crystal	space group	case	method	remark	result
gallium nitride	-	substitutional Ni on the Ga site (Ni_Ga), global-minimum configuration found for each charge state	HSE	not checked against measurements	lowest principal value of the elastic dipole (positive if it expands the crystal) (charge -1, Fermi level at the valence band top) 0.7 eV; middle principal value of the elastic dipole (positive if it expands the crystal) (charge -1, Fermi level at the valence band top) 2.3 eV; highest principal value of the elastic dipole (positive if it expands the crystal) (charge -1, Fermi level at the valence band top) 3.1 eV
silicon	-	H–O defect pair (H_i–O_i), global-minimum configuration found for each charge state	r²SCAN	-	lowest principal value of the elastic dipole (positive if it expands the crystal) (charge +1, Fermi level at the valence band top) 5.8 eV; middle principal value of the elastic dipole (positive if it expands the crystal) (charge +1, Fermi level at the valence band top) 8.0 eV; highest principal value of the elastic dipole (positive if it expands the crystal) (charge +1, Fermi level at the valence band top) 17.0 eV
aluminum nitride	-	B–H defect pair (B_Al–H_i), global-minimum configuration found for each charge state	r²SCAN	not checked against measurements	lowest principal value of the elastic dipole (positive if it expands the crystal) (charge -1, Fermi level at the valence band top) -10.4 eV; middle principal value of the elastic dipole (positive if it expands the crystal) (charge -1, Fermi level at the valence band top) -3.1 eV; highest principal value of the elastic dipole (positive if it expands the crystal) (charge -1, Fermi level at the valence band top) 8.0 eV
ferroelectric orthorhombic hafnia	-	C–F defect pair (C_O–F_O), global-minimum configuration found for each charge state	HSE	not checked against measurements	lowest principal value of the elastic dipole (positive if it expands the crystal) (charge -1, Fermi level at the valence band top) 3.4 eV; middle principal value of the elastic dipole (positive if it expands the crystal) (charge -1, Fermi level at the valence band top) 12.9 eV; highest principal value of the elastic dipole (positive if it expands the crystal) (charge -1, Fermi level at the valence band top) 14.6 eV
4H-SiC	P63mc	interstitial Fe, in its lowest form at each charge	HSE	not checked against measurements	lowest principal value of the elastic dipole (positive if it expands the crystal) (charge +2, Fermi level at the valence band top) -1.8 eV; middle principal value of the elastic dipole (positive if it expands the crystal) (charge +2, Fermi level at the valence band top) 11.8 eV; highest principal value of the elastic dipole (positive if it expands the crystal) (charge +2, Fermi level at the valence band top) 11.8 eV
monoclinic ZrO2	P21/c	Mn on Zr's site, in its lowest form at each charge	r²SCAN	the supercell may bias an open shell's anisotropy; not checked against measurements	lowest principal value of the elastic dipole (positive if it expands the crystal) (charge -1, Fermi level at the valence band top) -6.3 eV; middle principal value of the elastic dipole (positive if it expands the crystal) (charge -1, Fermi level at the valence band top) 0.5 eV; highest principal value of the elastic dipole (positive if it expands the crystal) (charge -1, Fermi level at the valence band top) 1.3 eV
α-Al2O3	R-3c	interstitial In, in the lowest form on its migration path	GGA-PBEsol	a rival form or path lies close; not checked against measurements	lowest principal value of the elastic dipole (positive if it expands the crystal) (charge +1, Fermi level at the valence band top) 35.4 eV; middle principal value of the elastic dipole (positive if it expands the crystal) (charge +1, Fermi level at the valence band top) 39.2 eV; highest principal value of the elastic dipole (positive if it expands the crystal) (charge +1, Fermi level at the valence band top) 52.3 eV
rutile SnO2	P42/mnm	W on Sn's site next to a vacancy of Sn, in the lowest form on its migration path	r²SCAN	not checked against measurements	lowest principal value of the elastic dipole (positive if it expands the crystal) (charge -2, Fermi level at the valence band top) -1.3 eV; middle principal value of the elastic dipole (positive if it expands the crystal) (charge -2, Fermi level at the valence band top) 3.1 eV; highest principal value of the elastic dipole (positive if it expands the crystal) (charge -2, Fermi level at the valence band top) 7.7 eV
IGZO	P2/m	Li–N defect pair (Li_Zn–N_O), ordered-cation model, ground-state structure for each q	r²SCAN	the supercell may bias an open shell's anisotropy; not checked against measurements	lowest principal value of the elastic dipole (positive if it expands the crystal) (charge +3, Fermi level at the valence band top) 8.2 eV; middle principal value of the elastic dipole (positive if it expands the crystal) (charge +3, Fermi level at the valence band top) 12.7 eV; highest principal value of the elastic dipole (positive if it expands the crystal) (charge +3, Fermi level at the valence band top) 23.8 eV
beta-Ga2O3	C2/m	Zr on Ga's site next to a vacancy of Ga, in the lowest form on its migration path	HSE	depends on the cell's size; a rival form or path lies close; not checked against measurements	lowest principal value of the elastic dipole (positive if it expands the crystal) (charge -2, Fermi level at the valence band top) 2.8 eV; middle principal value of the elastic dipole (positive if it expands the crystal) (charge -2, Fermi level at the valence band top) 10.1 eV; highest principal value of the elastic dipole (positive if it expands the crystal) (charge -2, Fermi level at the valence band top) 18.9 eV